Computed values

## Pd<sub>2</sub>GeSi (P2<sub>1</sub>)
r2SCAN+rVV10 results
calculated bandgap energy: 0.00 eV